Computed values

(100) tetragonal Na4InBr5 surface in I4/m, 19.2 Å film by DFT-HSE06 → computed band gap 3.0 eV
hexagonal CaY2Cu6 in P6/mmm by DFT-PBEsol → computed band gap 0.0 eV